Computed values

Task: estimate the r²SCAN molecular dynamics result for the recoil ejection of Cl from the surface of H-passivated Si(111) (initially one H per top-layer Si) with HCl added at a coverage of 5.2 nm⁻² (1.15 nm² slab at 0 K, outermost Cl with 1 bond to substrate Si, launched at 6.204 eV along the outward normal, single run).
Answer: greatest force pulling the Cl back 2.79 eV/Å, rise of the Cl at the greatest force 0.70 Å, angle of its flight from the normal (as the Cl comes clear) 23 degrees, kinetic energy of its lateral motion (as the Cl comes clear) 0.16 eV, kinetic energy of the slab (as the Cl comes clear) 0.79 eV and largest displacement in the slab (as the Cl comes clear) 0.82 Å